| Compound | Method | Remark | Result |
|---|---|---|---|
| single Br atom on a freestanding 1H-WS₂ monolayer with one S vacancy in the top surface | rev-vdW-DF2 on r2SCAN+rVV10 geometries | r2SCAN+rVV10 missed the one such barrier measured; bonds of the sheet break open; partly strain, at r2SCAN+rVV10's lattice constant | penetration TS energy referenced to an adatom on the defect-free sheet 6.75 eV |
| one S atom on a suspended h-BN monolayer with a N-centred tetravacancy (the N and its three nearest neighbours removed) | r2SCAN+rVV10 | barely checked against measurements; bonds of the sheet break open | lowest-energy-site energy relative to adsorption on the pristine layer -6.01 eV |